Compound, Space group, Case, Theory, Result
monoclinic ordered Ga0.125Al0.875N, Cm, "antimony substitutional on aluminum, an ordered alloy, on the 4b site with 4 N neighbours at a mean 1.89 Å", DFT (r2SCAN), "distance from the Sb atom to its nearest neighbour, N (charge -2) 2.16 Å; displacement of the Sb atom from the lattice site (charge -2) 0.44 Å"
monoclinic YAl3N4, Cm, "antimony substitutional on aluminum, an ordered alloy, on the 2a site with 4 N neighbours at a mean 1.96 Å", hybrid DFT (HSE06), "distance from the Sb atom to its nearest neighbour, N (charge +2) 2.00 Å; displacement of the Sb atom from the lattice site (charge +2) 0.05 Å; distance from the Sb atom to its nearest neighbour, N (charge 0) 2.09 Å; displacement of the Sb atom from the lattice site (charge 0) 0.16 Å; distance from the Sb atom to its nearest neighbour, N (charge -2) 2.22 Å; displacement of the Sb atom from the lattice site (charge -2) 0.47 Å"